DFT results

When Ba4CaTe5 [I4/mmm, tetragonal] is calculated with vdW-DF2, the hole eff. mass (directional harmonic avg.) is 0.438 m₀.